HSE06 run on CaScHf2N4 (110) in Imma, orthorhombic, 11.4-Å-thick slab finished: E_vac − E_F = 1.7 eV